Formula; Space group; Case; Method; Remark; net magnetic moment of the simulation cell (spin only) [μB]; Maximum spin magnetic moment on a single atom [μB]
BaSrHfTiO6; F-43m, no. 216; neutral vacant hafnium site, 40 atoms/cell; PBE; doubtful: the moment doesn't fit the electron count, so bands are partly filled on this k-mesh; 3.333; 0.312